First-principles data

| Formula | Space group | Functional | Remark | Energy of mixing from SnSi3 and CSi3 in the Cm structure [meV/atom] |
|---|---|---|---|---|
| SnCSi6 | No. 8 | HISS | doubtful: the cell and its end members may not have kept one structure | 190.1 |